Within r²SCAN+rVV10, C16H12FeO2Se [No. 2] is found to have an electron mass (at 3° from b) of 1.2 m_e and an electron mass (at 30° from [101]) of 10 m_e.
Within DFT-r2SCAN, Cr3MnAl2 [No. 99] is found to have a site moments (Mn) of 3.32 μB.